Relaxed structures from a DFT study of these cases:
- interstitial O in Al2Lu (Fd-3m)
- interstitial O next to a vacancy of Lu in Al2Lu (Fd-3m)
- interstitial O next to a vacancy of Al in Al2Lu (Fd-3m)

They can include metastable forms and reference structures, such as a clean host or a free molecule. Learned potentials proposed many of the starting structures, and made any amorphous part.

A periodic cell (Al128Lu64O), relaxed in r2SCAN:
193
Lattice="0 -15.4073 0 -15.4073 0 0 0 0 -15.4073" pbc="T T T"
Lu -11.564 -15.402 -15.404
Lu -15.402 -11.564 -15.404
Lu -7.709 -11.547 -15.404
Lu -11.547 -7.709 -15.404
Al -12.62 -12.62 -14.558
Al -10.491 -10.491 -14.558
Al -6.717 -6.717 -14.457
Al -0.986 -0.986 -14.457
Al -14.492 -14.492 -14.437
Al -6.76 -14.43 -14.442
Al -4.823 -12.514 -14.444
Al -2.881 -10.597 -14.444
Al -0.943 -8.681 -14.442
Al -8.619 -8.619 -14.437
Al -14.43 -6.76 -14.442
Al -12.514 -4.823 -14.444
Al -4.809 -4.809 -14.445
Al -10.597 -2.881 -14.444
Al -2.895 -2.895 -14.445
Al -8.681 -0.943 -14.442
Lu -1.947 -13.495 -13.482
Lu -9.73 -13.381 -13.471
O -11.556 -11.556 -13.495
Lu -13.381 -9.73 -13.471
Lu -5.756 -9.616 -13.482
Lu -9.616 -5.756 -13.482
Lu -1.916 -5.788 -13.481
Lu -13.495 -1.947 -13.482
Lu -5.788 -1.916 -13.481
Al -12.591 -14.51 -12.512
Al -4.829 -14.442 -12.519
Al -14.51 -12.591 -12.512
Al -6.749 -12.513 -12.514
Al -0.955 -10.598 -12.514
Al -8.601 -10.52 -12.512
Al -2.875 -8.669 -12.519
Al -10.52 -8.601 -12.512
Al -12.513 -6.749 -12.514
Al -4.801 -6.734 -12.52
Al -14.442 -4.829 -12.519
Al -6.734 -4.801 -12.52
Al -8.669 -2.875 -12.519
Al -0.97 -2.903 -12.52
Al -10.598 -0.955 -12.514
Al -2.903 -0.97 -12.52
Lu -7.724 -15.387 -11.563
Lu -3.852 -11.556 -11.552
Lu -15.387 -7.724 -11.563
Lu -11.556 -3.852 -11.552
Lu -3.852 -3.852 -11.557
Lu -7.671 -7.671 -11.549
Lu -0.033 -0.033 -11.549
Lu -11.556 -11.556 -11.356
Al -10.605 -14.441 -10.587
Al -2.9 -14.447 -10.592
Al -8.67 -12.506 -10.587
Al -0.973 -12.527 -10.584
Al -14.441 -10.605 -10.587
Al -6.731 -10.584 -10.584
Al -12.506 -8.67 -10.587
Al -4.804 -8.664 -10.592
Al -10.584 -6.731 -10.584
Al -2.878 -6.744 -10.593
Al -8.664 -4.804 -10.592
Al -0.96 -4.825 -10.593
Al -14.447 -2.9 -10.592
Al -6.744 -2.878 -10.593
Al -12.527 -0.973 -10.584
Al -4.825 -0.96 -10.593
Lu -13.503 -13.503 -9.616
Lu -5.782 -13.479 -9.629
Lu -9.608 -9.608 -9.616
Lu -1.921 -9.633 -9.629
Lu -13.479 -5.782 -9.629
Lu -5.77 -5.77 -9.628
Lu -9.633 -1.921 -9.629
Lu -1.934 -1.934 -9.628
Al -0.974 -14.454 -8.663
Al -8.667 -14.444 -8.666
Al -2.895 -12.523 -8.66
Al -4.809 -10.588 -8.66
Al -14.444 -8.667 -8.666
Al -6.73 -8.657 -8.663
Al -8.657 -6.73 -8.663
Al -0.96 -6.744 -8.667
Al -10.588 -4.809 -8.66
Al -2.887 -4.817 -8.668
Al -12.523 -2.895 -8.66
Al -4.817 -2.887 -8.668
Al -14.454 -0.974 -8.663
Al -6.744 -0.96 -8.667
Al -10.581 -12.53 -8.612
Al -12.53 -10.581 -8.612
Lu -7.702 -11.551 -7.699
Lu -0.002 -11.56 -7.699
Lu -11.551 -7.702 -7.699
Lu -3.848 -7.702 -7.704
Lu -0.001 -3.856 -7.704
Lu -7.702 -3.848 -7.704
Lu -11.56 -0.002 -7.699
Lu -3.856 -0.001 -7.704
Al -14.451 -14.451 -6.74
Al -6.742 -14.443 -6.741
Al -12.524 -12.524 -6.728
Al -4.816 -12.517 -6.739
Al -10.587 -10.587 -6.728
Al -2.888 -10.594 -6.739
Al -8.66 -8.66 -6.74
Al -0.962 -8.668 -6.741
Al -14.443 -6.742 -6.741
Al -6.735 -6.735 -6.739
Al -12.517 -4.816 -6.739
Al -4.813 -4.813 -6.742
Al -10.594 -2.888 -6.739
Al -2.89 -2.89 -6.742
Al -8.668 -0.962 -6.741
Al -0.968 -0.968 -6.739
Lu -9.627 -13.484 -5.774
Lu -1.93 -13.484 -5.778
Lu -13.484 -9.627 -5.774
Lu -5.774 -9.627 -5.778
Lu -9.627 -5.774 -5.778
Lu -1.925 -5.779 -5.778
Lu -13.484 -1.93 -5.778
Lu -5.779 -1.925 -5.778
Al -12.523 -14.452 -4.817
Al -4.818 -14.445 -4.816
Al -14.452 -12.523 -4.817
Al -6.737 -12.517 -4.815
Al -8.659 -10.588 -4.817
Al -0.966 -10.594 -4.815
Al -10.588 -8.659 -4.817
Al -2.886 -8.666 -4.816
Al -12.517 -6.737 -4.815
Al -4.81 -6.738 -4.815
Al -14.445 -4.818 -4.816
Al -6.738 -4.81 -4.815
Al -8.666 -2.886 -4.816
Al -0.966 -2.894 -4.815
Al -10.594 -0.966 -4.815
Al -2.894 -0.966 -4.815
Lu -11.556 -11.556 -3.869
Lu -3.852 -11.556 -3.851
Lu -7.695 -7.695 -3.853
Lu -0.001 -7.702 -3.857
Lu -11.556 -3.852 -3.851
Lu -3.852 -3.852 -3.855
Lu -7.702 -0.001 -3.857
Lu -0.008 -0.008 -3.853
Al -10.594 -14.447 -2.895
Al -2.895 -14.446 -2.89
Al -8.664 -12.517 -2.895
Al -0.968 -12.522 -2.889
Al -14.447 -10.594 -2.895
Al -6.736 -10.589 -2.889
Al -12.517 -8.664 -2.895
Al -4.809 -8.665 -2.89
Al -10.589 -6.736 -2.889
Al -2.882 -6.743 -2.89
Al -8.665 -4.809 -2.89
Al -0.96 -4.821 -2.89
Al -14.446 -2.895 -2.89
Al -6.743 -2.882 -2.89
Al -12.522 -0.968 -2.889
Al -4.821 -0.96 -2.89
Lu -13.492 -13.492 -1.956
Lu -9.619 -9.619 -1.956
Lu -5.783 -13.478 -1.925
Lu -1.921 -9.633 -1.925
Lu -13.478 -5.783 -1.925
Lu -5.768 -5.768 -1.929
Lu -9.633 -1.921 -1.925
Lu -1.935 -1.935 -1.929
Al -0.979 -14.456 -0.969
Al -8.67 -14.441 -0.97
Al -10.594 -12.517 -1.017
Al -2.893 -12.521 -0.963
Al -12.517 -10.594 -1.017
Al -4.811 -10.59 -0.963
Al -14.441 -8.67 -0.97
Al -6.725 -8.655 -0.969
Al -8.655 -6.725 -0.969
Al -0.955 -6.749 -0.963
Al -10.59 -4.811 -0.963
Al -2.887 -4.816 -0.963
Al -12.521 -2.893 -0.963
Al -4.816 -2.887 -0.963
Al -14.456 -0.979 -0.969
Al -6.749 -0.955 -0.963
Lu -3.842 -7.702 -0.004
Lu -0.001 -3.861 -0.004
Lu -7.702 -3.842 -0.004
Lu -3.861 -0.001 -0.004

A periodic cell (Al128Lu63O), relaxed in r2SCAN:
192
Lattice="0 -15.4073 0 -15.4073 0 0 0 0 -15.4073" pbc="T T T"
Lu -11.551 -15.401 -15.399
Lu -15.369 -11.546 -15.369
Lu -11.557 -7.728 -15.385
Al -10.487 -10.584 -14.555
Al -14.454 -14.459 -14.454
Al -12.523 -12.559 -14.487
Al -8.61 -8.663 -14.501
Al -6.725 -6.732 -14.456
Al -10.588 -2.88 -14.45
Al -6.745 -14.44 -14.445
Al -4.805 -12.523 -14.449
Al -2.866 -10.593 -14.444
Al -0.937 -8.669 -14.426
Al -14.442 -6.735 -14.442
Al -12.517 -4.817 -14.444
Al -4.81 -4.813 -14.444
Al -2.889 -2.89 -14.443
Al -0.965 -0.968 -14.445
Al -8.671 -0.946 -14.44
Lu -1.934 -13.491 -13.485
Lu -5.743 -9.625 -13.5
Lu -9.624 -5.759 -13.487
Lu -1.915 -5.785 -13.478
Lu -13.49 -1.94 -13.49
Lu -5.779 -1.924 -13.483
Lu -9.706 -13.39 -13.405
Lu -13.195 -9.817 -13.195
Al -8.556 -10.584 -12.624
Al -10.49 -8.589 -12.621
Al -12.54 -14.481 -12.54
Al -4.814 -14.454 -12.523
Al -14.487 -12.559 -12.523
Al -6.73 -12.529 -12.529
Al -0.943 -10.595 -12.509
Al -2.875 -8.667 -12.515
Al -12.517 -6.705 -12.517
Al -4.811 -6.743 -12.52
Al -14.444 -4.817 -12.517
Al -6.739 -4.817 -12.52
Al -8.661 -2.88 -12.523
Al -0.965 -2.891 -12.517
Al -2.889 -0.968 -12.516
Al -10.589 -0.949 -12.522
Lu -15.399 -15.401 -11.551
Lu -7.712 -15.401 -11.56
Lu -3.852 -11.561 -11.556
O -11.556 -9.665 -11.556
Lu -15.385 -7.728 -11.557
Lu -7.726 -7.728 -11.554
Lu -3.852 -3.856 -11.556
Lu -11.556 -3.827 -11.556
Al -10.571 -14.481 -10.571
Al -2.89 -14.454 -10.588
Al -8.624 -12.559 -10.588
Al -0.973 -12.529 -10.582
Al -6.76 -10.595 -10.602
Al -4.828 -8.667 -10.596
Al -10.594 -6.705 -10.594
Al -2.892 -6.743 -10.591
Al -8.667 -4.817 -10.594
Al -0.964 -4.817 -10.591
Al -14.45 -2.88 -10.588
Al -6.738 -2.891 -10.594
Al -4.815 -0.968 -10.595
Al -12.522 -0.949 -10.589
Al -14.555 -10.584 -10.487
Al -12.621 -8.589 -10.49
Lu -9.916 -9.817 -9.916
Lu -13.405 -13.39 -9.706
Lu -5.77 -13.491 -9.626
Lu -1.96 -9.625 -9.611
Lu -13.487 -5.759 -9.624
Lu -5.789 -5.785 -9.633
Lu -9.621 -1.94 -9.621
Lu -1.925 -1.924 -9.628
Al -8.657 -14.459 -8.657
Al -0.958 -14.44 -8.666
Al -2.898 -12.523 -8.662
Al -4.838 -10.593 -8.667
Al -6.766 -8.669 -8.685
Al -8.669 -6.735 -8.669
Al -0.979 -6.732 -8.655
Al -10.594 -4.817 -8.667
Al -2.894 -4.813 -8.667
Al -12.523 -2.88 -8.661
Al -4.815 -2.89 -8.668
Al -6.739 -0.968 -8.666
Al -14.44 -0.946 -8.671
Al -10.588 -12.559 -8.624
Al -12.624 -10.584 -8.556
Al -14.501 -8.663 -8.61
Lu -11.56 -15.401 -7.712
Lu -0.027 -11.566 -7.677
Lu -7.742 -11.546 -7.742
Lu -11.554 -7.728 -7.726
Lu -3.859 -7.697 -7.699
Lu -0.005 -3.852 -7.699
Lu -7.698 -3.844 -7.698
Lu -3.855 -0.004 -7.701
Al -10.602 -10.595 -6.76
Al -8.685 -8.669 -6.766
Al -6.75 -6.743 -6.75
Al -14.445 -14.44 -6.745
Al -6.74 -14.448 -6.74
Al -12.529 -12.529 -6.73
Al -4.826 -12.518 -6.743
Al -2.905 -10.593 -6.732
Al -0.99 -8.65 -6.714
Al -14.456 -6.732 -6.725
Al -12.52 -4.817 -6.739
Al -4.819 -4.814 -6.744
Al -10.594 -2.891 -6.738
Al -2.891 -2.888 -6.741
Al -8.666 -0.968 -6.739
Al -0.961 -0.96 -6.742
Lu -9.626 -13.491 -5.77
Lu -1.931 -13.485 -5.772
Lu -5.794 -9.63 -5.794
Lu -9.633 -5.785 -5.789
Lu -1.937 -5.768 -5.766
Lu -13.483 -1.924 -5.779
Lu -5.776 -1.929 -5.776
Lu -13.5 -9.625 -5.743
Al -12.523 -14.454 -4.814
Al -4.816 -14.443 -4.816
Al -14.449 -12.523 -4.805
Al -6.743 -12.518 -4.826
Al -8.667 -10.593 -4.838
Al -0.972 -10.593 -4.799
Al -10.596 -8.667 -4.828
Al -2.896 -8.667 -4.808
Al -12.52 -6.743 -4.811
Al -4.817 -6.741 -4.817
Al -14.444 -4.813 -4.81
Al -6.744 -4.814 -4.819
Al -8.668 -2.89 -4.815
Al -0.963 -2.888 -4.813
Al -10.595 -0.968 -4.815
Al -2.889 -0.961 -4.815
Lu -11.556 -11.561 -3.852
Lu -3.852 -11.553 -3.852
Lu -7.699 -7.697 -3.859
Lu -11.556 -3.856 -3.852
Lu -3.852 -3.847 -3.852
Lu -7.701 -0.004 -3.855
Lu -0.005 -7.697 -3.844
Lu -0.002 -0.004 -3.849
Al -10.588 -14.454 -2.89
Al -2.887 -14.443 -2.887
Al -8.662 -12.523 -2.898
Al -0.961 -12.518 -2.877
Al -14.444 -10.593 -2.866
Al -6.732 -10.593 -2.905
Al -12.515 -8.667 -2.875
Al -4.808 -8.667 -2.896
Al -10.591 -6.743 -2.892
Al -2.887 -6.741 -2.887
Al -8.667 -4.813 -2.894
Al -0.96 -4.814 -2.884
Al -14.443 -2.89 -2.889
Al -6.741 -2.888 -2.891
Al -12.516 -0.968 -2.889
Al -4.815 -0.961 -2.889
Lu -9.611 -9.625 -1.96
Lu -13.485 -13.491 -1.934
Lu -5.772 -13.485 -1.931
Lu -1.91 -9.63 -1.91
Lu -13.478 -5.785 -1.915
Lu -5.766 -5.768 -1.937
Lu -9.628 -1.924 -1.925
Lu -1.928 -1.929 -1.928
Al -8.666 -14.44 -0.958
Al -0.964 -14.448 -0.964
Al -10.582 -12.529 -0.973
Al -2.877 -12.518 -0.961
Al -4.799 -10.593 -0.972
Al -6.714 -8.65 -0.99
Al -8.655 -6.732 -0.979
Al -0.953 -6.743 -0.953
Al -10.591 -4.817 -0.964
Al -2.884 -4.814 -0.96
Al -12.517 -2.891 -0.965
Al -4.813 -2.888 -0.963
Al -14.445 -0.968 -0.965
Al -6.742 -0.96 -0.961
Al -12.509 -10.595 -0.943
Al -14.426 -8.669 -0.937
Lu -7.677 -11.566 -0.027
Lu -3.844 -7.697 -0.005
Lu -7.699 -3.852 -0.005
Lu -0.006 -3.844 -0.006
Lu -3.849 -0.004 -0.002

A periodic cell (Al128Lu63O), relaxed in r2SCAN:
192
Lattice="0 -15.4073 0 -15.4073 0 0 0 0 -15.4073" pbc="T T T"
Lu -11.559 -0.003 -15.402
Lu -15.348 -11.551 -15.348
Al -12.453 -12.619 -14.554
Al -14.455 -14.535 -14.455
Al -10.535 -10.561 -14.526
Al -8.649 -8.647 -14.464
Al -6.734 -6.73 -14.451
Al -12.515 -4.813 -14.452
Al -0.974 -0.981 -14.452
Al -6.755 -14.436 -14.438
Al -4.82 -12.519 -14.445
Al -2.883 -10.591 -14.443
Al -0.949 -8.676 -14.423
Al -14.439 -6.725 -14.439
Al -4.816 -4.813 -14.444
Al -10.589 -2.882 -14.449
Al -2.894 -2.893 -14.443
Al -8.674 -0.946 -14.438
O -13.745 -11.604 -13.745
Lu -1.945 -13.487 -13.483
Lu -5.773 -9.621 -13.488
Lu -9.623 -5.757 -13.489
Lu -1.925 -5.779 -13.478
Lu -13.484 -1.957 -13.484
Lu -5.783 -1.921 -13.481
Lu -9.708 -13.399 -13.399
Lu -13.398 -9.545 -13.398
Al -12.536 -14.491 -12.536
Al -4.827 -14.448 -12.517
Al -14.554 -12.619 -12.453
Al -6.755 -12.519 -12.521
Al -8.637 -10.567 -12.549
Al -2.902 -8.652 -12.513
Al -10.562 -8.616 -12.543
Al -12.505 -6.701 -12.505
Al -4.823 -6.731 -12.514
Al -14.452 -4.813 -12.515
Al -6.743 -4.809 -12.52
Al -8.663 -2.88 -12.518
Al -0.969 -2.893 -12.516
Al -10.597 -0.96 -12.52
Al -2.894 -0.965 -12.518
Al -1.056 -10.577 -12.429
Lu -7.717 -15.398 -11.556
Lu -7.717 -7.711 -11.557
Lu -3.855 -3.851 -11.554
Lu -11.551 -3.848 -11.551
Lu -15.402 -0.003 -11.559
Lu -3.88 -11.555 -11.542
Lu -0.008 -7.704 -11.541
Al -10.566 -14.488 -10.566
Al -2.894 -14.448 -10.588
Al -8.633 -12.545 -10.569
Al -0.995 -12.504 -10.557
Al -6.76 -10.59 -10.591
Al -4.834 -8.66 -10.589
Al -12.543 -8.616 -10.562
Al -10.588 -6.741 -10.588
Al -2.9 -6.734 -10.586
Al -8.662 -4.817 -10.59
Al -0.969 -4.812 -10.589
Al -14.449 -2.882 -10.589
Al -6.74 -2.89 -10.592
Al -12.52 -0.96 -10.597
Al -4.817 -0.964 -10.591
Al -14.526 -10.561 -10.535
Lu -13.399 -13.399 -9.708
Lu -9.724 -9.719 -9.724
Lu -5.77 -13.491 -9.619
Lu -1.971 -9.615 -9.594
Lu -13.489 -5.757 -9.623
Lu -5.786 -5.779 -9.629
Lu -9.621 -1.943 -9.621
Lu -1.927 -1.92 -9.628
Al -8.654 -14.461 -8.654
Al -0.955 -14.441 -8.667
Al -4.833 -10.592 -8.658
Al -6.763 -8.674 -8.675
Al -8.675 -6.753 -8.675
Al -0.974 -6.732 -8.657
Al -10.59 -4.817 -8.662
Al -2.894 -4.811 -8.664
Al -12.518 -2.88 -8.663
Al -4.815 -2.89 -8.666
Al -6.738 -0.969 -8.662
Al -14.438 -0.946 -8.674
Al -10.569 -12.545 -8.633
Al -2.902 -12.529 -8.645
Al -12.549 -10.567 -8.637
Al -14.464 -8.647 -8.649
Lu -11.556 -15.398 -7.717
Lu -7.716 -11.556 -7.716
Lu 0 -11.554 -7.703
Lu -11.557 -7.711 -7.717
Lu -3.861 -7.698 -7.695
Lu -7.7 -3.852 -7.7
Lu -0.005 -3.848 -7.7
Lu -3.855 -0.004 -7.696
Al -14.438 -14.436 -6.755
Al -12.521 -12.519 -6.755
Al -10.591 -10.59 -6.76
Al -8.675 -8.674 -6.763
Al -6.735 -14.449 -6.735
Al -4.817 -12.52 -6.734
Al -2.896 -10.593 -6.729
Al -0.971 -8.661 -6.729
Al -14.451 -6.73 -6.734
Al -6.747 -6.745 -6.747
Al -12.52 -4.809 -6.743
Al -4.816 -4.815 -6.741
Al -10.592 -2.89 -6.74
Al -2.889 -2.888 -6.74
Al -8.662 -0.969 -6.738
Al -0.958 -0.959 -6.744
Lu -9.619 -13.491 -5.77
Lu -1.922 -13.483 -5.777
Lu -13.488 -9.621 -5.773
Lu -5.78 -9.632 -5.78
Lu -9.629 -5.779 -5.786
Lu -1.93 -5.774 -5.771
Lu -13.481 -1.921 -5.783
Lu -5.773 -1.932 -5.773
Al -12.517 -14.448 -4.827
Al -4.812 -14.444 -4.812
Al -14.445 -12.519 -4.82
Al -6.734 -12.52 -4.817
Al -8.658 -10.592 -4.833
Al -0.964 -10.594 -4.807
Al -10.589 -8.66 -4.834
Al -2.889 -8.667 -4.807
Al -12.514 -6.731 -4.823
Al -4.814 -6.743 -4.814
Al -14.444 -4.813 -4.816
Al -6.741 -4.815 -4.816
Al -8.666 -2.89 -4.815
Al -0.962 -2.89 -4.815
Al -10.591 -0.964 -4.817
Al -2.887 -0.964 -4.813
Lu -11.542 -11.555 -3.88
Lu -7.695 -7.698 -3.861
Lu -11.554 -3.851 -3.855
Lu -3.851 -3.855 -3.851
Lu -7.696 -0.004 -3.855
Lu -0.001 -0.003 -3.852
Lu -3.844 -11.556 -3.844
Lu 0 -7.703 -3.849
Al -10.588 -14.448 -2.894
Al -2.886 -14.45 -2.886
Al -8.645 -12.529 -2.902
Al -0.956 -12.523 -2.883
Al -14.443 -10.591 -2.883
Al -6.729 -10.593 -2.896
Al -12.513 -8.652 -2.902
Al -4.807 -8.667 -2.889
Al -10.586 -6.734 -2.9
Al -2.886 -6.743 -2.886
Al -8.664 -4.811 -2.894
Al -0.959 -4.819 -2.887
Al -14.443 -2.893 -2.894
Al -6.74 -2.888 -2.889
Al -12.518 -0.965 -2.894
Al -4.813 -0.964 -2.887
Lu -9.594 -9.615 -1.971
Lu -13.483 -13.487 -1.945
Lu -5.777 -13.483 -1.922
Lu -1.913 -9.633 -1.913
Lu -13.478 -5.779 -1.925
Lu -5.771 -5.774 -1.93
Lu -9.628 -1.92 -1.927
Lu -1.936 -1.941 -1.936
Al -12.429 -10.577 -1.056
Al -0.969 -14.461 -0.969
Al -8.667 -14.441 -0.955
Al -10.557 -12.504 -0.995
Al -2.883 -12.523 -0.956
Al -4.807 -10.594 -0.964
Al -6.729 -8.661 -0.971
Al -0.956 -6.751 -0.956
Al -8.657 -6.732 -0.974
Al -10.589 -4.812 -0.969
Al -2.887 -4.819 -0.959
Al -12.516 -2.893 -0.969
Al -4.815 -2.89 -0.962
Al -14.452 -0.981 -0.974
Al -6.744 -0.959 -0.958
Al -14.423 -8.676 -0.949
Lu -7.703 -11.554 0
Lu -11.541 -7.704 -0.008
Lu -3.849 -7.703 0
Lu -0.005 -3.859 -0.005
Lu -7.7 -3.848 -0.005
Lu -3.852 -0.003 -0.001

A periodic cell (Al127Lu64O), relaxed in r2SCAN:
192
Lattice="0 -15.4073 0 -15.4073 0 0 0 0 -15.4073" pbc="T T T"
Lu -3.857 -15.402 -15.4
Lu 0 -3.852 -15.398
Lu -7.71 -3.842 -15.403
Al -6.748 -14.44 -14.442
Al -12.513 -12.506 -14.387
Al -4.816 -12.514 -14.443
Al -10.579 -10.591 -14.45
Al -2.884 -10.596 -14.446
Al -8.659 -8.659 -14.438
Al -0.962 -8.675 -14.448
Al -14.443 -6.75 -14.445
Al -6.737 -6.732 -14.443
Al -12.517 -4.818 -14.442
Al -4.81 -4.806 -14.438
Al -10.6 -2.885 -14.436
Al -2.87 -2.868 -14.448
Al -8.674 -0.957 -14.437
Al -0.907 -0.904 -14.417
Lu -9.631 -13.485 -13.48
Lu -1.964 -13.476 -13.465
Lu -13.49 -9.663 -13.502
Lu -5.774 -9.626 -13.479
Lu -9.63 -5.78 -13.479
Lu -1.923 -5.779 -13.48
Lu -13.476 -1.98 -13.452
Lu -5.777 -1.922 -13.478
Al -12.539 -14.447 -12.451
Al -4.819 -14.445 -12.514
Al -14.472 -12.572 -12.535
Al -6.742 -12.519 -12.517
Al -8.662 -10.595 -12.521
Al -0.977 -10.599 -12.513
Al -10.59 -8.67 -12.516
Al -2.887 -8.668 -12.517
Al -12.519 -6.752 -12.52
Al -4.814 -6.739 -12.518
Al -14.446 -4.825 -12.514
Al -6.74 -4.812 -12.516
Al -8.668 -2.888 -12.511
Al -0.965 -2.89 -12.51
Al -10.6 -0.973 -12.507
Al -2.886 -0.962 -12.512
Lu -3.858 -11.555 -11.551
Lu -7.701 -7.702 -11.554
Lu 0.001 -7.712 -11.564
Lu -3.85 -3.852 -11.555
Lu -7.707 -0.002 -11.556
Lu -11.547 -11.568 -11.545
Lu -11.551 -3.861 -11.548
Lu -0.01 -0.018 -11.517
Al -10.601 -14.453 -10.589
Al -2.895 -14.448 -10.588
Al -8.667 -12.523 -10.593
Al -0.972 -12.523 -10.59
Al -14.439 -10.622 -10.618
Al -6.743 -10.593 -10.592
Al -12.522 -8.678 -10.6
Al -4.815 -8.667 -10.593
Al -10.593 -6.748 -10.593
Al -2.891 -6.744 -10.591
Al -8.666 -4.819 -10.589
Al -0.967 -4.821 -10.592
Al -14.446 -2.9 -10.585
Al -6.741 -2.893 -10.587
Al -12.514 -0.983 -10.576
Al -4.818 -0.967 -10.591
Lu -13.49 -13.492 -9.619
Lu -5.782 -13.484 -9.629
Lu -9.628 -9.631 -9.632
Lu -1.93 -9.631 -9.629
Lu -13.484 -5.788 -9.63
Lu -5.777 -5.779 -9.628
Lu -9.625 -1.938 -9.616
Lu -1.932 -1.934 -9.623
Al -0.97 -14.45 -8.663
Al -8.664 -14.447 -8.663
Al -10.592 -12.524 -8.666
Al -2.892 -12.519 -8.664
Al -12.523 -10.598 -8.673
Al -4.816 -10.592 -8.667
Al -14.447 -8.674 -8.675
Al -6.741 -8.667 -8.667
Al -8.667 -6.743 -8.667
Al -0.966 -6.746 -8.67
Al -10.593 -4.821 -8.663
Al -2.891 -4.819 -8.666
Al -12.519 -2.9 -8.659
Al -4.818 -2.892 -8.665
Al -14.449 -0.975 -8.66
Al -6.743 -0.967 -8.665
Lu -7.702 -11.555 -7.706
Lu -0.005 -11.557 -7.71
Lu -11.556 -7.708 -7.707
Lu -3.854 -7.704 -7.706
Lu -7.704 -3.855 -7.699
Lu -0.004 -3.859 -7.702
Lu -11.555 -0.009 -7.698
Lu -3.854 -0.003 -7.7
Al -12.517 -12.519 -6.75
Al -14.45 -14.452 -6.746
Al -6.739 -14.445 -6.74
Al -4.812 -12.519 -6.742
Al -10.591 -10.592 -6.745
Al -2.894 -10.59 -6.743
Al -8.665 -8.666 -6.744
Al -0.967 -8.668 -6.747
Al -14.444 -6.748 -6.748
Al -6.742 -6.741 -6.74
Al -12.52 -4.82 -6.737
Al -4.818 -4.816 -6.74
Al -10.594 -2.895 -6.734
Al -2.893 -2.893 -6.739
Al -8.669 -0.963 -6.737
Al -0.967 -0.968 -6.736
Lu -9.627 -13.48 -5.785
Lu -1.924 -13.484 -5.778
Lu -13.483 -9.632 -5.784
Lu -5.776 -9.627 -5.78
Lu -9.63 -5.778 -5.777
Lu -1.929 -5.782 -5.78
Lu -13.486 -1.93 -5.779
Lu -5.781 -1.927 -5.775
Al -12.512 -14.454 -4.855
Al -14.458 -12.506 -4.857
Al -4.817 -14.444 -4.815
Al -6.733 -12.512 -4.821
Al -8.659 -10.585 -4.822
Al -0.969 -10.588 -4.822
Al -10.59 -8.661 -4.82
Al -2.89 -8.664 -4.818
Al -12.52 -6.741 -4.817
Al -4.815 -6.739 -4.815
Al -14.45 -4.821 -4.818
Al -6.743 -4.813 -4.812
Al -8.667 -2.889 -4.812
Al -0.97 -2.898 -4.818
Al -10.592 -0.964 -4.814
Al -2.895 -0.965 -4.814
Lu -3.852 -11.551 -3.853
Lu -11.538 -11.543 -3.86
Lu -7.699 -7.695 -3.855
Lu -0.002 -7.702 -3.857
Lu -3.86 -3.857 -3.854
Lu -7.703 -15.405 -3.85
Lu -11.557 -3.851 -3.848
Lu -0.009 -0.012 -3.841
Al -10.587 -14.432 -2.898
Al -2.882 -14.45 -2.879
Al -8.647 -12.511 -2.904
Al -0.969 -12.511 -2.893
Al -14.45 -10.586 -2.898
Al -6.733 -10.584 -2.894
Al -12.515 -8.667 -2.894
Al -4.812 -8.662 -2.89
Al -10.592 -6.735 -2.89
Al -2.891 -6.74 -2.888
Al -8.668 -4.808 -2.886
Al -0.966 -4.822 -2.891
Al -14.453 -2.899 -2.893
Al -6.746 -2.885 -2.885
Al -12.528 -0.966 -2.896
Al -4.822 -0.959 -2.887
Lu -13.486 -13.471 -2.054
Lu -5.774 -13.478 -1.924
Lu -9.607 -9.598 -1.934
Lu -1.924 -9.629 -1.929
Lu -13.484 -5.78 -1.923
Lu -5.779 -5.773 -1.923
Lu -9.64 -1.914 -1.922
Lu -1.96 -1.949 -1.938
Al -0.985 -14.476 -0.955
Al -8.676 -14.439 -0.962
Al -2.887 -12.51 -0.966
Al -10.5 -12.423 -0.998
Al -12.489 -10.564 -0.96
Al -4.811 -10.586 -0.964
Al -14.449 -8.665 -0.973
Al -6.735 -8.658 -0.963
Al -8.664 -6.73 -0.961
Al -0.964 -6.742 -0.962
Al -10.593 -4.806 -0.961
Al -2.889 -4.813 -0.958
Al -12.518 -2.87 -0.958
Al -4.819 -2.885 -0.957
Al -14.537 -1.021 -1.001
Al -6.749 -0.96 -0.959
Lu -11.639 -15.333 -0.002
O -13.166 -13.819 -0.041
Lu -15.4 -11.562 -0.009
Lu -7.68 -11.542 0.001
Lu -11.555 -7.699 0.002
Lu -3.85 -7.7 0.001
